compound & symmetry & system & functional & remark & result \\
\hline
tetragonal Ni2AuIn & P4/mmm & substitutional Cu on the Au site, 1 in 8 & LDA & doubtful: the average over energy may be far from the value at the Fermi level itself, and can even change the other way & density of electronic states g(E) within roughly 0.4 eV on either side of the Fermi level 0.590 states/eV per atom \\
orthorhombic Ag2SnGeTe4 & Fmm2 & neutral Te vacancy (site 1 of 2), 32-atom cell & HISS & - & density of electronic states g(E) within roughly 0.4 eV on either side of the Fermi level 0.024 states/eV per atom \\
tetragonal Mo2WAl & P4/mmm & - & PBEsol & - & density of electronic states g(E) within roughly 0.4 eV on either side of the Fermi level 0.961 states/eV per atom; G_H 79.93 GPa; polycrystalline Young's modulus (Hill) 215.1 GPa; elastic tensor component C11 308.1 GPa; elastic tensor component C12 183.6 GPa; elastic tensor component C13 199.9 GPa \\
AlB2-type TiB2 & P6/mmm & - & WC & - & density of electronic states g(E) within roughly 0.4 eV on either side of the Fermi level 0.140 states/eV per atom \\
Au4GeP10 & R3m & neutral P-on-Au antisite (4-fold site), 30-atom cell & TM & - & density of electronic states g(E) within roughly 0.4 eV on either side of the Fermi level 0.261 states/eV per atom \\
tetragonal Pd5SnSe & P4/mmm & neutral Se vacancy, 28-atom cell & r2SCAN & - & density of electronic states g(E) within roughly 0.4 eV on either side of the Fermi level 0.431 states/eV per atom \\
monoclinic Ba3Pd7In2 & C2/m & substitutional Tl on the In site, 1 in 6 & AM05 & - & density of electronic states g(E) within roughly 0.4 eV on either side of the Fermi level 0.425 states/eV per atom \\
tetragonal TiNi4Al5 & P4/mmm & - & PBEsol & - & density of electronic states g(E) within roughly 0.4 eV on either side of the Fermi level 0.515 states/eV per atom \\